DFT results

Formula & System & Theory & Remark & Result \\
\hline
reaction Ta(N(CH3)2)* → Ta* + N(CH3)2* on N-terminated ε-TaN(10-11) & - & rev-vdW-DF2 & this method missed its lab check & forward barrier Ea,fwd, referenced to the adsorbed reactant 1.01 eV \\
reaction Me-amd* → CH3CNCH3* + CH3N* on Al/Sc-terminated Al3Sc(111) & Me-amd: N,N'-dimethylacetamidinate & rev-vdW-DF2 & this method missed its lab check & forward barrier Ea,fwd, referenced to the adsorbed reactant 0.32 eV \\
reaction Ir(CH2CHCHCH2)(Cp)* → Ir(cyclo[CCHCHCHCH])(CH2CHCHCH2)* + H* on Ir(111) & - & optB88-vdW//rev-vdW-DF2 & the same calculation in rev-vdW-DF2 missed its lab check & forward barrier Ea,fwd, referenced to the adsorbed reactant 0.55 eV; apparent activation energy relative to the gas-phase reactant -0.51 eV \\
Co(CO)3(NO)* → Co(CO)3* + NO* on O-precovered, Si-terminated CoSi2(111) (2.7 O/nm²) & cell cross-section 1.12 nm^2 & rev-vdW-DF2 & this method missed its lab check on clean surfaces' barriers; the surface itself rearranges; DFT didn't follow the whole path & forward barrier Ea,fwd, referenced to the adsorbed reactant 0.69 eV; transition-state energy relative to the separately adsorbed products 2.68 eV; apparent activation energy relative to the gas-phase reactant 0.18 eV \\
SiHF(ads) → SiH(ads) + F(ads) on hexagonal MoSi2(10-11) (Si termination) & - & optB88-vdW//rev-vdW-DF2 & the same calculation in rev-vdW-DF2 missed its lab check & forward barrier Ea,fwd, referenced to the adsorbed reactant 0.44 eV \\
ring-opening step cyclo[C(CH2CH3)(O)CHCHCHCH]* -> CH3CH2C(O)CHCHCHCH* on the Rh(111) surface & - & RPBE//rev-vdW-DF2 & - & forward barrier Ea,fwd, referenced to the adsorbed reactant 0.66 eV \\
scission of SiH3F* into SiH3* and F* on Si-terminated MnP-type RhSi(011) (cell axes ordered b < a < c) & - & r2SCAN+rVV10//rev-vdW-DF2 & the same calculation in rev-vdW-DF2 missed its lab check; only an estimate, as no saddle converged & forward barrier Ea,fwd, referenced to the adsorbed reactant 0.32 eV; apparent activation energy relative to the gas-phase reactant -0.57 eV \\
TiHCl3_ads → TiCl3_ads + H_ads on aluminum-terminated Al3Ti(110) & - & RPBE//rev-vdW-DF2 & - & forward barrier Ea,fwd, referenced to the adsorbed reactant 0.71 eV \\
reaction Ru(acac)2(CO)2* → Ru(CH3C(O)CC(CH3)O)(acac)(CO)2* + H* on Ru/Si-terminated CsCl-type RuSi(110) & acac: acetylacetonate & r2SCAN+rVV10//rev-vdW-DF2 & the same calculation in rev-vdW-DF2 missed its lab check & forward barrier Ea,fwd, referenced to the adsorbed reactant 0.94 eV; apparent activation energy relative to the gas-phase reactant -0.26 eV \\
loss of one H atom from adsorbed SiH3CH3 to the W(110) surface, leaving SiH2CH3* and H* & - & optB88-vdW//rev-vdW-DF2 & the same calculation in rev-vdW-DF2 missed its lab check; it probably has a faster way to split & forward barrier Ea,fwd, referenced to the adsorbed reactant 0.02 eV; apparent activation energy relative to the gas-phase reactant -2.60 eV \\
dissociation of adsorbed CH3CCC(CH3)O into adsorbed CH3CCCCH3 and O on the Al/Ni-terminated NiAl(110) surface & - & rev-vdW-DF2 & this method missed its lab check & forward barrier Ea,fwd, referenced to the adsorbed reactant 0.86 eV; apparent activation energy relative to the gas-phase reactant -1.81 eV \\
bond scission of adsorbed CH3CH that gives CH3* and CH* on the Si-terminated (110) surface of Mo3Si & - & RPBE//rev-vdW-DF2 & - & forward barrier Ea,fwd, referenced to the adsorbed reactant 1.44 eV \\
reaction Al(Me-amd)(CH3)* → Al(Me-amd)* + CH3* on Ru(10-11) & Me-amd: N,N'-dimethylacetamidinate & rev-vdW-DF2 & this method missed its lab check & forward barrier Ea,fwd, referenced to the adsorbed reactant 0.51 eV \\
the reaction Ti(N(CH3)2)2(NH3)Cl* → Ti(N(CH3)2)2(NH3)* + Cl* on N/Ti-terminated TiN(100) & - & optB88-vdW//rev-vdW-DF2 & the same calculation in rev-vdW-DF2 missed its lab check & forward barrier Ea,fwd, referenced to the adsorbed reactant 0.74 eV \\
the reaction cyclo[CH(O)CH2CHCHCHCH2CH2CH]* → cyclo[CH2CH2CHCHCH2CHCHCH]* + O* on Cu(111) & - & r2SCAN+rVV10//rev-vdW-DF2 & the same calculation in rev-vdW-DF2 missed its lab check & forward barrier Ea,fwd, referenced to the adsorbed reactant 0.91 eV \\
MoO2Cl2(ads) → MoOCl2(ads) + O(ads) on Mo(110) at an O precoverage of 6.2 nm⁻² & cell cross-section 1.12 nm^2 & optB88-vdW//rev-vdW-DF2 & the same calculation in rev-vdW-DF2 missed its lab check on clean surfaces' barriers; the layer rearranges into a higher form than its reference, and a lower one may exist; an adsorbed state may be short-lived; it may split as it lands & forward barrier Ea,fwd, referenced to the adsorbed reactant 0.67 eV \\
dissociation of adsorbed AlH(CH3)2Br into adsorbed Al(CH3)2Br and an adsorbed H atom on Al-terminated γ-TiAl(110) & - & rev-vdW-DF2 & this method missed its lab check; a bond is so stretched that an adsorbate may be little more than its pieces; the saddle has no imaginary mode on a rigid slab & forward barrier Ea,fwd, referenced to the adsorbed reactant 0.00 eV \\
conversion of adsorbed C2H2 to 2 CH adsorbates on the (210) surface of TiSi (Si-terminated, axis order b < c < a) & - & RPBE//rev-vdW-DF2 & - & forward barrier Ea,fwd, referenced to the adsorbed reactant 1.37 eV; apparent activation energy relative to the gas-phase reactant -0.42 eV \\
loss of one H atom from adsorbed CH3CH(CH3)NCHCNC(CH2)CH3 to the Ni(111) surface, leaving CH3CH(CH3)NCHCNC(CH2)CH2* and H* & - & r2SCAN+rVV10//rev-vdW-DF2 & the same calculation in rev-vdW-DF2 missed its lab check; its magnetic state may differ from rev-vdW-DF2's & forward barrier Ea,fwd, referenced to the adsorbed reactant 0.60 eV \\
Al–F scission on Al/Ir-terminated IrAl(110) (*Al(CH3CH(CH2)CH3)F → *Al(CH3CH(CH2)CH3) + *F) & - & rev-vdW-DF2 & this method missed its lab check & forward barrier Ea,fwd, referenced to the adsorbed reactant 0.89 eV \\
bond scission of adsorbed Al(CH3)2ClF that gives Al(CH3)ClF* and CH3* on the Al-terminated (100) surface of RuAl & - & r2SCAN+rVV10//rev-vdW-DF2 & the same calculation in rev-vdW-DF2 missed its lab check & forward barrier Ea,fwd, referenced to the adsorbed reactant 0.53 eV \\
the reaction SiH3OCH(CH3)2* → SiH2OCH(CH3)2* + H* on Si-terminated C54-TiSi2(111) & - & RPBE//rev-vdW-DF2 & the reactant is unbound in this method, so this means little & forward barrier Ea,fwd, referenced to the adsorbed reactant 0.14 eV \\
loss of one H atom from adsorbed CH3CH2C to the Co(0001) surface, leaving CH3CHC* and H* & - & optB88-vdW//rev-vdW-DF2 & the same calculation in rev-vdW-DF2 missed its lab check & forward barrier Ea,fwd, referenced to the adsorbed reactant 0.67 eV \\
reaction PH* → H* + P* on Ni/Si-terminated NiSi(010) (axes b < a < c) & - & r2SCAN+rVV10//rev-vdW-DF2 & the same calculation in rev-vdW-DF2 missed its lab check & forward barrier Ea,fwd, referenced to the adsorbed reactant 0.21 eV \\